Calculated properties

compound	space group	case	method	remark	result
monoclinic TaMo3S5Te3	Pm	uniaxial [100] strain of +2.4%, laterally clamped	MS2	-	DOS within ~0.4 eV of EF 0.302 states/eV per atom
orthorhombic Cl	Fmmm	at 2 gigapascals	PBE+D3(BJ)	-	DOS within ~0.4 eV of EF 0.446 states/eV per atom; maximum zone-centre phonon frequency ω_max of the modelled cell 340.2 1/cm
cubic V4Co3Ni5Sn4	P-43m	-	GGA-PBEsol	doubtful: the average over energy may be far from the value at the Fermi level itself, and can even change the other way	DOS within ~0.4 eV of EF 1.290 states/eV per atom
rhombohedral Li2FeNi3O8	R-3m	biaxial ε∥ = +0.75%, (0001) plane	LDA	-	DOS within ~0.4 eV of EF 0.482 states/eV per atom; spin polarization around the Fermi energy -52.62 %; max. atomic spin moment ms 1.142 Bohr magnetons; strain energy 0.742 meV/atom; mean in-plane stress (negative in compression) 2.096 GPa
orthorhombic TaTi7Si8	Pmmm	-	LAK	-	DOS within ~0.4 eV of EF 0.536 states/eV per atom
orthorhombic Au2Nb3S6Te	Amm2	same cell size and shape as Ag2Nb3S6Te	LDA	-	DOS within ~0.4 eV of EF 0.387 states/eV per atom
trigonal TaSiC2	P3m1	-	AM05	doubtful	DOS within ~0.4 eV of EF 0.188 states/eV per atom
rhombohedral MgHgTe2	R-3m	-	LDA	-	DOS within ~0.4 eV of EF 0.473 states/eV per atom
trigonal Hf3ZrNb2N6	P3m1	biaxial ε∥ = +1.2%, (0001) plane	LAK	-	DOS within ~0.4 eV of EF 0.373 states/eV per atom
rhombohedral RuCo	R-3m	-	GGA-PBEsol	-	DOS within ~0.4 eV of EF 1.394 states/eV per atom; max. atomic spin moment ms 1.363 Bohr magnetons
hexagonal CrMo3N4	P63mc	at 5 gigapascals	WC	-	DOS within ~0.4 eV of EF 0.462 states/eV per atom
tetragonal Fe7CoNi6	P4/mmm	ε_[001] = +1.2%, uniaxial	GGA-PBEsol	-	DOS within ~0.4 eV of EF 0.965 states/eV per atom; spin polarization around the Fermi energy -18.40 %; max. atomic spin moment ms 2.491 Bohr magnetons; strain energy 0.751 meV/atom; applied uniaxial stress (σ > 0 for tension) 2.174 GPa
W2Re2Se7Te	Pm	+1.5% uniaxial strain along [100]	PBE+D3(BJ)	-	DOS within ~0.4 eV of EF 0.166 states/eV per atom; strain energy 2.028 meV/atom; applied uniaxial stress (σ > 0 for tension) 2.229 GPa
orthorhombic TaWN2	Pmm2	biaxial ε∥ = -1.5%, (001) plane	GGA-PBE	-	DOS within ~0.4 eV of EF 0.395 states/eV per atom; strain energy 12.07 meV/atom; mean in-plane stress (negative in compression) -12.26 GPa
cubic HfSn3Se8	Pm-3m	at 4 gigapascals	PW91	-	DOS within ~0.4 eV of EF 0.693 states/eV per atom
hexagonal La5Sn3	P63/mcm	-	PW91	-	DOS within ~0.4 eV of EF 1.117 states/eV per atom
trigonal Fe3Co4Ni2Sn3	P-3m1	-	GGA-PBEsol	-	DOS within ~0.4 eV of EF 0.953 states/eV per atom; spin polarization around the Fermi energy -54.48 %; max. atomic spin moment ms 2.904 Bohr magnetons
Si11C	Pm	+0.5% biaxial strain in the (001) plane	GFN1-xTB (tight binding)	-	DOS within ~0.4 eV of EF 0.098 states/eV per atom; strain energy 0.471 meV/atom; mean in-plane stress (negative in compression) 0.835 GPa
monoclinic In6PAs2Sb3	Cm	biaxial ε∥ = +1%, (100) plane	GGA-PBE	-	DOS within ~0.4 eV of EF 0.443 states/eV per atom; strain energy 0.695 meV/atom; mean in-plane stress (negative in compression) 0.775 GPa
hexagonal Au2CuSn3	P63/mcm	-	GGA-PBE	-	DOS within ~0.4 eV of EF 0.376 states/eV per atom; modulus of rigidity (Hill average) 28.37 GPa; isotropic Young's modulus in the Voigt–Reuss–Hill (VRH) scheme 75.51 GPa; second-order elastic constant C11 103.4 GPa; second-order elastic constant C12 61.88 GPa; second-order elastic constant C13 48.02 GPa
TiCrAlC	P-6m2	P3m1 order with 0% unlike pairs	GGA-PBEsol	-	DOS within ~0.4 eV of EF 0.598 states/eV per atom; relative energy E_rel (reference: P63mc ordering) 32.83 meV/atom
hexagonal CoNb3S6	P6322	-	LDA	-	DOS within ~0.4 eV of EF 0.505 states/eV per atom
cubic In	Im-3m	-	r²SCAN	-	DOS within ~0.4 eV of EF 0.457 states/eV per atom
trigonal V2Sn3S8Se2	P3m1	+3% biaxial strain in (0001), no Poisson relaxation	PBE+D3(BJ)	-	DOS within ~0.4 eV of EF 0.466 states/eV per atom; spin polarization around the Fermi energy 75.79 %; max. atomic spin moment ms 1.343 Bohr magnetons; strain energy 15.69 meV/atom; mean in-plane stress (negative in compression) 3.754 GPa